First-principles data

[RPBE on rescaled r2SCAN geometries] Rh (space group #225), self-supporting film (orientation (111), thickness 1.1 nm), 5 layers of atoms, upper face decorated with ordered chlorine adatoms (8 nm⁻²), J ∥ [1-21], T = 300 K (remark: not checked against measurements; the adsorbed atoms are so close that they probably repel and overlap): ballistic conductance per unit width = 21.7 G₀/nm, area-specific ballistic conductance G_bal/A = 1.51 ×10¹⁵ S/m², Sharvin conductance per unit area relative to the bulk value = 0.669, relative conductivity σ/σ_bulk (constant-τ approximation, same τ for both) = 0.474
[r2SCAN+rVV10] wurtzite AlN with Zn on 12.5% of the cation sites and Ti on 12.5% of the cation sites, stress-free, one quasi-random Al36Zn6Ti6N48 cell, single domain (remark: not checked against measurements): elastic modulus C11 = 356 GPa, elastic modulus C12 = 146 GPa, elastic modulus C13 = 121 GPa, elastic modulus C33 = 303 GPa, elastic modulus C44 = 103 GPa